Simulation summary

[HSE06 hybrid DFT] orthorhombic CaMg₃La₂Ni₄ (space group C222): density of states within about 0.2 eV of the Fermi energy = 0.524 states/eV per atom
[DFT-LDA] NbAu (space group P4/mmm): density of states within about 0.2 eV of the Fermi energy = 0.861 states/eV per atom, mean magnitude of the group velocity on the Fermi surface = 5.435 10⁵ m/s